At the DFT-HSE06 level, TbHg (Pm-3m) shows a magnetic moment of 3.34 μ_B/atom. According to v2-sregTM, tetragonal Ti₃VCo₄ (P4/mmm, no. 123) has a magnetic moment of 0.59 μ_B/atom. According to DFT-PBEsol, the (100) tetragonal Cs₂NiBr₅ surface (I4mm, no. 107) (d_slab = 7.5 Å) has a magnetic moment of 0.12 μ_B/atom. According to HISS, hexagonal Gd2O3 (P-3m1) has a magnetic moment of 2.80 μ_B/atom. At the N12 level, cubic Fr₃FeF₆ (Fm-3m, no. 225) shows a magnetic moment of 0.50 μ_B/atom. At the HISS level, the (100) tetragonal LaCoSb₂ surface (P4/nmm, no. 129) (d_slab = 10.9 Å) shows a magnetic moment of 0.49 μ_B/atom. According to WC, the (001) orthorhombic MnFe₂ surface (Fmmm, no. 69) (d_slab = 17.9 Å) has a magnetic moment of 1.66 μ_B/atom. According to DFT-PBEsol, the (100) tetragonal CaCo₂Sn₂ surface (I4/mmm, no. 139) (d_slab = 4.2 Å) has a magnetic moment of 0.34 μ_B/atom. According to DFT-PBEsol, the (010) monoclinic Y₂FeC₂ surface (C2/m, no. 12) (d_slab = 10.0 Å) has a magnetic moment of 0.21 μ_B/atom. According to DFT-HSE06, the (11-20) rhombohedral Co₄Pd surface (R-3m, no. 166) (d_slab = 7.6 Å) (remark: doubtful: the cells may be in different spin or electronic states, so their differences needn't come from the stated change) has a magnetic moment of 1.67 μ_B/atom. According to DFT-PBEsol, the (010) monoclinic SrMnZrN₃ surface (P2₁/m, no. 11) (d_slab = 9.9 Å) (remark: doubtful) has a magnetic moment of 0.06 μ_B/atom. At the v2-sregTM level, the (11-20) rhombohedral PdNiCu₂ surface (R-3m, no. 166) (d_slab = 5.2 Å) shows a magnetic moment of 0.14 μ_B/atom.